Computed values

BiSbO2Br2 (Imma) | LDA (remark: doubtful: it includes the strain energy of another functional's geometry) | excess enthalpy over a mechanical mixture of P4/nmm BiOBr and P4/nmm SbOBr: -12.57 meV/atom